| Formula | System | Functional | Remark | Solution energy (against bulk Y) [eV] |
|---|---|---|---|---|
| Y_i in amorphous Ti37Al27C36 | starting positions at the largest voids, after relaxation, mean over sites | PBEsol on r²SCAN geometries | not checked against measurements; a learned potential made the glass | -0.39 |